Simulation summary

Compound; Space group; System; Method; Result
orthorhombic BaTaO3Br; Cmc21, no. 36; -; r2SCAN; enthalpy of formation -3.0 eV per atom
tetragonal SrZn2Al2; I4/mmm, no. 139; -; isotropic Eliashberg theory in PBEsol; superconducting critical temperature T_c from the isotropic Eliashberg equations 0.0 K
double perovskite Sr2ScTaO6; P21/c, no. 14; -; PBEsol, of the electrons alone, at long wavelengths; "n 2.173; birefringence Δn 0.009"
cubic Cs2CuScI6; Fm-3m, no. 225; -; r2SCAN+rVV10; "electron density-of-states effective mass 1.21 m_0; m*_e along the lightest axis 0.63 m_0; effective electron mass m_n* in the direction of largest mass 0.63 m_0; energy separation to the next conduction band at the CBM 0.13 eV; density of states effective mass of holes m_dh 6.92 m_0; smallest principal effective mass of holes 0.97 m_0"
rock-salt CaSe; Fm-3m; -; PBEsol, at 300 K with vibrations; atomic volume at 300 K with phonon contributions (PBEsol) 25.64 Å³/atom
cubic Sr2ScSbO6; Fm-3m, no. 225; -; r2SCAN, of the electrons alone, at long wavelengths; "birefringence Δn 0.000; n 1.970"
LiBa2AgAs2; P-6m2; -; r2SCAN+rVV10; total magnetic moment per atom 0.0 Bohr magnetons per atom
monoclinic Ac(CN2)Cl; P21/m, no. 11; -; r2SCAN; ε_s 12
tetragonal KMn2SbSe; I4mm, no. 107; transition: Néel; r2SCAN+rVV10 fit to orders, Monte Carlo; Néel point from a spin-model fit to magnetic orders 371 K
rhombohedral LiSnSb2; R-3m, no. 166; -; r2SCAN, for the best-conducting or the mean polarisation; E_pl of the lowest plasmon mode (best-conducting or average polarization) 14.69 eV
rhombohedral GaAlH6; R-3, no. 148; compare: mixture; BEEF-vdW; "BEEF-vdW formation energy 0.174 eV per atom; σ(ΔE_f) over the BEEF-vdW ensemble 0.123 eV per atom; ensemble error estimate for the energy with respect to the mixture of competing phases 37 meV atom⁻¹; fraction of the ensemble in which it is lower in energy than the mixture of competing phases 0.0 %"
hexagonal Cs2Ga18Se19; P-6, no. 174; -; r2SCAN, of the electrons alone, at long wavelengths; "n 2.238; birefringence Δn 0.620"